{"formula": "sublimation Ga2(C7H17N2)2H4(s) → Ga2(C7H17N2)2H4(g) (C7H17N2 has SMILES CN(C)CC(C)(C)C[NH-])", "case": "molecular solid crystallizing in P21/c, primitive cell containing 2 formula units", "xc": "PBE0-D4//rev-vdW-DF2", "remark": "the same calculation in rev-vdW-DF2 missed its lab check on differences between like compounds", "static sublimation energy (no vibrations) [kJ/mol]": 124.7, "sublimation enthalpy at 298 K (estimated as the static energy minus 2RT) [kJ/mol]": 119.8, "D4 dispersion part of the static sublimation energy [kJ/mol]": 137.2}
{"formula": "bixbyite indium(III) oxide", "sg": "Ia3̄", "case": "S-for-O substitution (S_O), with 1 × 10²⁰ cm⁻³ of charge-neutral defects", "xc": "HSE06 (partly with r2SCAN force constants) + T-matrix and Boltzmann transport", "remark": "the same calculation in r2SCAN missed its lab check", "mean phonon-defect scattering rate from the mass change alone (0.5 THz) [ns⁻¹]": 0.00028, "mean phonon-defect scattering rate from the mass change alone (1 THz) [ns⁻¹]": 0.0044, "mean phonon-defect scattering rate from the mass change alone (1.5 THz) [ns⁻¹]": 0.022, "mean phonon-defect scattering rate from the mass change alone (2 THz) [ns⁻¹]": 0.069, "mean phonon-defect scattering rate from the mass change alone (3 THz) [ns⁻¹]": 0.27, "mean phonon-defect scattering rate from the mass change alone (4 THz) [ns⁻¹]": 0.34}
{"formula": "InGaZnO₄ with an amorphous structure", "case": "Ga atom (bonded to 3 O and 1 H; to 4 O without the defect; 1.75 Å from the defect) at an O vacancy holding two H (charge +2; as one H on metal and a hydroxyl; the missing O was bonded to 2 Ga and 1 Zn; nearest metals Ga at 1.8 Å, Ga at 1.9 Å, Zn at 2.5 Å, Zn at 3.9 Å and Ga at 3.9 Å)", "xc": "HSE06 on r2SCAN geometries", "remark": "such values missed their lab check; a learned potential made the glass", "quadrupole coupling C_Q of ⁷¹Ga [MHz]": 28.4}
{"formula": "gas-phase reaction SiF3(dmae) → SiF3 + dmae", "case": "dmae: 2-dimethylaminoethoxo", "xc": "CCSD(T)//PBE0-D3(BJ)", "remark": "not checked against measurements", "bond dissociation enthalpy at 298 K [kJ/mol]": 557.8}
{"formula": "CCCHCCF₂* on Al-terminated θ-CuAl₂(001)", "xc": "rev-vdW-DF2", "net Bader charge on the adsorbate [e]": -4.17, "work function change on adsorption (one adsorbate per 1.46 nm²) [eV]": 0.49, "highest harmonic wavenumber of the adsorbate [cm-1]": 2993}
{"formula": "gaseous Zn(MeCp)2", "case": "name: bis(methylcyclopentadienyl)zinc", "xc": "B2GP-PLYP-D3(BJ)//ωB97X-D3(BJ)", "remark": "not checked against measurements", "vertical ionization energy [eV]": 7.46, "adiabatic ionization energy [eV]": 7.15, "adiabatic electron affinity (the anion is rearranged) [eV]": 0.45, "anion vertical detachment energy (the anion is rearranged) [eV]": 1.73}
{"formula": "HfReSi", "sg": "P-62m", "case": "r2SCAN structure", "xc": "r2SCAN meta-GGA", "ballistic conductance per area (across the (0001) plane) [×10¹⁵ S/m²]": 0.291, "ballistic conductance per area (across the (10-10) plane) [×10¹⁵ S/m²]": 0.140, "ballistic conductance per area (across the (11-20) plane) [×10¹⁵ S/m²]": 0.146, "ballistic conductance per area (across the (10-11) plane) [×10¹⁵ S/m²]": 0.271}
{"formula": "electron-impact ion-pair formation from gas-phase POBr₃ giving POBr₂⁺ and Br⁻", "xc": "B2GP-PLYP-D3(BJ)//ωB97X-D3(BJ)", "remark": "not checked against measurements", "thermochemical threshold energy at 0 K [eV]": 8.14}